formula	space group	method	E_f [eV/atom]
Hf3ScN4	No. 65	DFT (r2SCAN)	-2.01